the reaction of TaH(CH$_{3}$O)$_{4}$ with H$_{2}$ to form TaH$_{2}$(CH$_{3}$O)$_{3}$ and CH$_{3}$OH in the gas phase was studied in ωB97X-D3(BJ), where its Ta-H distance (new bond, first product) equals 1.79 angstrom, its Mayer bond order of the new Ta-H bond in the first product equals 0.98, its Hirshfeld charge of Ta in the first product equals 0.70 e, its H-O distance (new bond, second product) equals 0.96 angstrom and its Mayer bond order between the newly bonded H and O atoms in the second product equals 0.98.

the gas-phase ligand exchange Ta(N(CH$_{3}$)$_{2}$)5 + Si$_{2}$H$_{6}$ → TaH(N(CH$_{3}$)$_{2}$)4 + CH$_{3}$N(CH$_{3}$)SiH$_{2}$SiH$_{3}$ was studied in ωB97X-D3(BJ), where its Ta-H distance (new bond, first product) equals 1.78 angstrom, its Mayer bond order of the new Ta-H bond in the first product equals 0.99, its Hirshfeld charge of Ta in the first product equals 0.65 e, its Si-N distance (new bond, second product) equals 1.72 angstrom, its Mayer bond order between the newly bonded Si and N atoms in the second product equals 1.12 and its Hirshfeld charge q(Si) at the reaction site of product 2 equals 0.26 e.